According to ωB97X-D3(BJ), gaseous Cu(OH) (name: hydroxocopper) has a harmonic wavenumber (mode 1 of 3 in ascending order) of 613 cm-1, a harmonic wavenumber (mode 2 of 3 in ascending order) of 756 cm-1 and a harmonic wavenumber (mode 3 of 3 in ascending order) of 3876 cm-1.
At the r2SCAN-D4//PBE0-D3(BJ) level, the gas-phase reaction BF3 + H2O → BF2(OH) + HF shows a reaction enthalpy at 298 K of 10.8 kJ/mol.
At the HSE06-D3(BJ)//r2SCAN+rVV10 level, the reaction SiH3* → SiH* + H2(g) (elimination from an adsorbed fragment; the group's H leaves with one of its own H atoms) at the two atoms of one dimer (Ge-SiH3 and Ge-H) on otherwise H-terminated Si(001)-(2×1) (surface cell area 2.36 nm²) (remark: not checked against measurements) shows an activation barrier of 2.19 eV.
According to scalar-relativistic MP2, the isolated neutral H–K diatomic system (lowest-lying state found, central collision (b = 0), energy in the centre-of-mass frame) (remark: not checked against measurements) has a distance of closest approach (at 3000 eV) of 0.0615 Å.
At the r2SCAN + Landauer transport level, the asymmetric 35.4° grain boundary (1 -4 1)/(-11 -4 5) (Σ27) in fcc Rh (remark: this method missed its lab check) shows a specific resistance of 0.445 fΩ m², a mean electron reflection probability (incident from the (1 -4 1) grain) of 51.4 %, a mean electron reflection probability (incident from the (-11 -4 5) grain) of 51.0 % and a Landauer conductance per area of 1.149 ×10¹⁵ S/m².
According to DD-RSH-CAM, P on the Cd site in wurtzite cadmium sulfide has a transition level above valence band (+3/+1) of 1.28 eV and a transition level below conduction band (+3/+1) of 1.53 eV.
According to ωB97M-V//ωB97X-D3(BJ), the unimolecular decomposition of isolated HNiPr2⁺ to H and a rearranged NiPr2⁺ ion (parent molecule: diisopropylamine) (remark: not checked against measurements) has a dissociation energy at 0 K of 1.32 eV.
At the r2SCAN level, an O atom (bonded to 2 In and 1 Ga; 3.86 Å from the defect) at interstitial H (charge +1; as a hydroxyl; nearest metals In at 2.7 Å, In at 2.7 Å, Ga at 2.8 Å, In at 2.8 Å and In at 2.9 Å) in amorphous InGaO_x (In/Ga = 1/1) (remark: not checked against measurements; a learned potential made the glass; includes a lasting rearrangement of the glass; without the cell's charged background, about 0.2 eV higher per unit of positive charge; with the core hole its sign may differ) shows an initial-state O 1s binding-energy shift (relative to its element's mean in the defect-free film) of -0.68 eV and an initial-state O 1s binding-energy shift (relative to the same atom without the defect) of 0.03 eV.
At the PBE0-D3(BJ)//ωB97X-D3(BJ) level, the gas-phase dissociation SiH3(NC4H8) → SiH2(NC4H8) + H (ligand: pyrrolidino) (remark: not checked against measurements) shows a bond dissociation energy at 0 K of 3.55 eV.
According to LC-ωPBE-D3(BJ)/SMD//B3LYP-D4, the aqueous reaction Si(OH)3-OH + NH2O⁻ (Si–O bond scission) (3 extra explicit H2O, [etchant] = 1 M, associative pathway) (remark: this method missed its lab check) has a Gibbs energy barrier at 25 °C (largest rise from the reactants or any minimum reached first) of 78.5 kJ/mol and a log10 of the Eyring rate per bond in s⁻¹ (25 °C, 1 mol/L of etchant) of -1.0.
According to PBEsol ΔSCF on r2SCAN+rVV10 geometries, a C atom (in C2H4; bonded to 2 H and C, and to N of the surface) of reacted C2H4 (inserted into a surface Si-N bond) on amorphous Si3N4 with 4.3 NH2 and 4.3 NH per nm² (coverage 0.86 per nm²) (remark: its lab check passed, but had no case like this; one small patch, and a learned potential made the glass; the surface is metastable, as it has a lower form; other products may be lower) has a core-level C 1s binding energy (from the vacuum level of the adsorbate-free surface, calibrated to one measured line) of 289.03 eV.
According to r2SCAN, an O atom (bonded to 1 In and 2 Ga; 2.62 Å from the defect) at an O vacancy holding one H (charge -1; as H on metal; the missing O was bonded to 4 In; nearest metals Ga at 1.7 Å, In at 1.7 Å, In at 1.8 Å, In at 3.2 Å and Zn at 3.6 Å) in a-InGaZnO (In:Ga:Zn = 4:1:1) (remark: such values missed their lab check; a learned potential made the glass; it may ionize in a larger cell; metals trap two of the electrons, and in HSE06 such forms are almost never as stable as charge +1) has a quadrupole coupling C_Q of ¹⁷O of 5.35 MHz and a field-gradient asymmetry η of 0.51.
At the RPBE on r2SCAN geometries level, Pt migration by the vacancy mechanism in HfN (Fm-3m) (on Hf's site, paired with a vacancy of Hf) (remark: the same calculation in r2SCAN missed its lab check) shows an activation energy of diffusion at a fixed vacancy concentration of 2.67 eV.
At the B2GP-PLYP-D3(BJ)//ωB97X-D3(BJ) level, the fragmentation of an isolated C2F3Cl molecule into CFCl⁻ and CF2 upon electron attachment (parent molecule: chlorotrifluoroethylene) (remark: not checked against measurements) shows a thermochemical threshold energy at 0 K of 2.52 eV.
At the PBEsol ΔSCF on r2SCAN geometries level, As on Ge's site next to As on Ge's site in diamond-cubic Ge (Fd-3m) (at the measured lattice, charge 0, atom: Ge with 3 Ge at 2.44 to 2.46 Å and 1 As at 2.47 Å, 2.5 Å from the defect) (remark: such values missed their lab check; one k-point can split like atoms by about 0.3 eV) shows a core-level Ge 2p binding-energy shift (relative to the perfect crystal) of 0.11 eV.
According to RPBE//r2SCAN+rVV10, the reaction N(g) → N(surface) on clean Ir(111) surface after uptake of 7.9 N atoms/nm² (surface unit cell of 0.76 nm²) (remark: r2SCAN+rVV10 missed its lab check) has a mean reaction energy (from zero up to this coverage) of -4.47 eV.
At the r2SCAN level, an O atom (bonded to 2 In and 1 Ga; 2.91 Å from the defect) at an O vacancy (charge 0; the missing O was bonded to 2 Ga and 1 Zn; nearest metals Ga at 1.6 Å, Ga at 1.6 Å, Zn at 2.0 Å, Zn at 3.8 Å and In at 3.8 Å) in InGaZnO4 (amorphous) (remark: such values missed their lab check; a learned potential made the glass) shows a quadrupole coupling C_Q of ¹⁷O of 4.56 MHz and a field-gradient asymmetry η of 0.44.
According to LAK on r2SCAN geometries, an O atom (bonded to 1 In and 2 Ga at 1.80 to 2.16 Å) in a-InGaZnO (In:Ga:Zn = 1:1:2) (pristine structure from quench run 3) (remark: such values missed their lab check; a learned potential made the glass) has a quadrupole coupling C_Q of ¹⁷O of 4.24 MHz.
According to PBE0-D3(BJ)/SMD//B3LYP-D4, H2SO4 + Hf(OH)3(OHf(OH)3) → S(O)2(OH)(OHf(OH)3) + Hf(OH)4 (in aqueous solution) (1 M undissociated species in pure water, implicit solvent only) (remark: checked against only a few measurements) has a Gibbs energy of reaction at 25 °C of -30.5 kJ/mol.
At the PBEsol ΔSCF on r2SCAN geometries level, a defect pair of C on the Al site and Zn on the Al site in alpha-alumina (charge 0, atom: Zn with 6 O at 1.91 to 2.19 Å, part of the defect) (remark: such values missed their lab check, which had only other elements) shows a core-level Zn 2p binding-energy shift (relative to Zn on Al's site at charge -1) of 0.76 eV.
According to rev-vdW-DF2, atomic O adsorbed on N-terminated ε-TaN(10-11) has a shortest bond from adsorbate O to surface Ta of 1.92 Å.
At the PBEsol on r2SCAN+rVV10 geometries level, a free-standing (112) film of 8 cation layers cut from tetragonal (P42/nmc) HfO2 (indexed on a 3.6 × 3.6 × 5.2 Å cell, with 3 H2O taken up on each face per 36 Å² cell) (remark: the same calculation in r2SCAN+rVV10 missed its lab check; it may have no barrier to the lower form; only metastable) shows a surface energy (mean of both faces, relative to the crystal and free H2O at 0 K) of -0.23 J/m2 and an energy change from the bare film (per H2O taken up, negative if favorable) of -1.462 eV.
At the r2SCAN level, rock salt ZnO with Mg on 41.7% of the cation sites (stress-free, one quasi-random Zn28Mg20O48 cell) (remark: the same calculation in r2SCAN+rVV10 missed its lab check) shows an energy relative to the wurtzite phase of 28.9 meV per formula unit.
According to r2SCAN ΔSCF on r2SCAN+rVV10 geometries, a Cl atom (bonded to W; one of 3 alike) of intact adsorbed WCl6 on clean RuAl(110) (areal coverage of 1.00 per square nanometer) (remark: its lab check passed, but had no case like this; at best metastable, as a reacted form is lower; a charge-transfer final state, so the main line may lie higher) has a core-level Cl 2p3/2 binding energy (from the Fermi level, calibrated to one measured line) of 197.92 eV.
According to rev-vdW-DF2, subsurface O_i in IrSi(011) (Si termination) (axes b < a < c, 1.3 O atoms/nm², most stable site 2.15 to 4.3 Å deep) (remark: this method missed its lab check on pure metals; a whole plane shifted sideways, so it may depend on the slab's size) has an absorption energy (O taken from gaseous H2O minus H2, negative if exothermic) of 2.14 eV and an energy relative to O on the surface of 2.09 eV.
At the r2SCAN + spin-orbit coupling level, MgHg2 (I4/mmm) (r2SCAN structure) shows a ballistic conductance per area (across the (001) plane) of 0.431 ×10¹⁵ S/m², a ballistic conductance per area (across the (100) plane) of 0.557 ×10¹⁵ S/m², a ballistic conductance per area (across the (110) plane) of 0.574 ×10¹⁵ S/m², a ballistic conductance per area (across the (101) plane) of 0.550 ×10¹⁵ S/m² and a ballistic conductance per area (across the (111) plane) of 0.573 ×10¹⁵ S/m².
According to r2SCAN + a Boltzmann size-effect model, Cu (copper) ((001) surface orientation, in-plane transport direction orthogonal to [110], no grain boundaries, purely diffuse surface scattering) (remark: not checked against measurements) has a square-wire resistivity at 295 K (5 nm wide) of 10.8 μΩ cm, a square-wire resistivity at 295 K (10 nm wide) of 6.51 μΩ cm and a square-wire resistivity at 295 K (20 nm wide) of 4.23 μΩ cm.
According to B2GP-PLYP-D3(BJ)//ωB97X-D3(BJ), the gas-phase dissociative ionization e⁻ + GaH2(NMe3) → GaH(NMe3) + H⁺ + 2 e⁻ (remark: not checked against measurements) has a thermochemical threshold energy at 0 K of 15.53 eV.
At the HISS level, one added water molecule (whole or as two hydroxyls) in amorphous Ga2O3 (at a site beside a void where it rests at charge 0 as two hydroxyls, with O bonded to Ga at 1.89 Å, Ga at 1.92 Å, and O bonded to Ga at 1.93 Å, Ga at 2.14 Å, Fermi level at the conduction band minimum, against water vapour) (remark: a learned potential made the glass; not checked against measurements, and a related check on crystals missed; without dispersion; one site in one model) shows a formation energy (charge 0) of -1.63 eV.
At the CCSD(T)//PBE0-D3(BJ) level, the gas-phase reaction GaI3 + HF → GaFI2 + HI (remark: not checked against measurements; the saddle lies below the separated products; the barrier from the reactants' complex may be much higher) shows an activation enthalpy at 298 K (one step, from separated reactants) of 41.7 kJ/mol.
According to r2SCAN+rVV10, initially bare wurtzite ZnO(10-10), after adsorbing 8.9 HBr per nm² (1.34 nm² cell) (remark: a rebuilt layer, which a real surface needn't reach) has a number of broken back bonds in the cell of 12.
According to CCSD(T)//ωB97X-D3(BJ), the gas-phase dissociation LaH(NHMe)2 → LaH(NHMe) + NHMe (remark: not checked against measurements) has a bond dissociation energy at 0 K of 3.79 eV.